First-principles data

Task: estimate the r²SCAN result for V4Mn5Co (space group P2/m).
Answer: maximum local moment m_max 3.08 μB, saturation magnetisation μ_0M_s 0.00 T and spin polarization ratio at the Fermi energy (absolute value) 0.00 %

Q: What does r²SCAN+U give for In3 Mn3 O12 Sb1 Ti1 (space group #198) (remark: the magnetic order is undecided)?
A: The maximum local moment m_max is 4.15 μB, the saturation magnetisation μ_0M_s is 0.00 T and the energy of the lowest non-ferromagnetic order relative to the ferromagnetic state is -12 meV per magnetic atom.

Q: What does r²SCAN give for Ni9RuCu2 (space group P-3m1)?
A: The maximum local moment m_max is 1.30 μB, the saturation magnetisation μ_0M_s is 0.64 T, the spin polarization ratio at the Fermi energy (absolute value) is 46 % and the energy of the lowest non-ferromagnetic order relative to the ferromagnetic state is 28 meV per magnetic atom.

Task: estimate the r²SCAN result for B4 Fe4 Ga1 (space group #71).
Answer: maximum local moment m_max 2.05 μB, saturation magnetisation μ_0M_s 1.05 T, spin polarization ratio at the Fermi energy (absolute value) 46 % and energy of the lowest non-ferromagnetic order relative to the ferromagnetic state 24 meV per magnetic atom